Calculated properties

Within LDA on r2SCAN+rVV10 geometries, a free-standing rock-salt (Fm-3m) AlN(110) slab with 10 cation layers (2×2 cell, with 5 H2O taken up on each face per 46 Å² cell) (remark: not checked against measurements) is found to have an energy relative to the bulk wurtzite (P63mc) phase and free H2O at 0 K of -230.6 meV per cation and an energy of the crystal that it was cut from relative to the bulk wurtzite (P63mc) phase of 188.1 meV per cation.